First-principles data

| Crystal | Symmetry | Method | Incompressibility [GPa] |
|---|---|---|---|
| K2TeO3 | P321, no. 150 | MACE-MPA-0 (machine-learned potential) | 23 |